La2PtGa in P21/m
functional: r²SCAN
density of states at the Fermi energy: 0.78 per eV per atom

La2PtZn in P21/m
functional: r²SCAN
density of states at the Fermi energy: 0.69 per eV per atom

BaPtSi$_{4}$ in C2/m
functional: r²SCAN
density of states at the Fermi energy: 0.17 per eV per atom

BaZr2Se4 in Cmcm
functional: r2SCAN+rVV10
density of states at the Fermi energy: 0.39 per eV per atom

tetragonal Ce2Se4U in I-42d
functional: r2SCAN+rVV10
density of states at the Fermi energy: 0.68 per eV per atom

Zr2Ir5AlB2 in P4/mbm
functional: r²SCAN
density of states at the Fermi energy: 0.31 per eV per atom

Ni$_{14}$AlSi in P4/mmm
functional: r²SCAN
density of states at the Fermi energy: 1.17 per eV per atom

Ni$_{6}$GaSe$_{2}$ in I4mm
functional: r²SCAN
density of states at the Fermi energy: 0.53 per eV per atom

Sc2NiSi2 in C2/m
functional: r²SCAN
density of states at the Fermi energy: 0.42 per eV per atom

ZrFeZn in Imma
functional: r²SCAN
density of states at the Fermi energy: 0.70 per eV per atom

Zr6Ga3C2N in C2/m
functional: r²SCAN
density of states at the Fermi energy: 0.22 per eV per atom

La$_{2}$Ir$_{3}$Sn$_{5}$ in Cmc2$_{1}$
functional: r²SCAN
density of states at the Fermi energy: 0.53 per eV per atom

La4SnSbN in Cmcm
functional: r2SCAN+rVV10
density of states at the Fermi energy: 0.47 per eV per atom

NiAu$_{2}$Zn$_{2}$ in C2/m
functional: r²SCAN
density of states at the Fermi energy: 0.36 per eV per atom

Y$_{2}$CrZnAs$_{2}$O$_{2}$ in P$\bar{4}$m2
functional: r²SCAN
density of states at the Fermi energy: 0.17 per eV per atom

Y4AlSb in F-43m
functional: r²SCAN
density of states at the Fermi energy: 0.47 per eV per atom

ZrPt$_{4}$Al$_{3}$ in R$\bar{3}$m
functional: r²SCAN
density of states at the Fermi energy: 0.30 per eV per atom

MoSb in P4/nmm
functional: r2SCAN+rVV10
density of states at the Fermi energy: 0.49 per eV per atom

Mg6Au10Zn in P-31m
functional: r²SCAN
density of states at the Fermi energy: 0.33 per eV per atom

ScRh$_{2}$In in Fm$\bar{3}$m
functional: r²SCAN
density of states at the Fermi energy: 0.16 per eV per atom

Nb$_{2}$Rh$_{3}$In in P4/mmm
functional: r²SCAN
density of states at the Fermi energy: 0.72 per eV per atom

V$_{12}$FeCo$_{3}$ in Pmmm
functional: r²SCAN
density of states at the Fermi energy: 0.52 per eV per atom

Sc5W2C7 in Cmmm
functional: r²SCAN
density of states at the Fermi energy: 0.20 per eV per atom

CrNi$_{2}$Pt in P4/mmm
functional: r²SCAN
density of states at the Fermi energy: 0.84 per eV per atom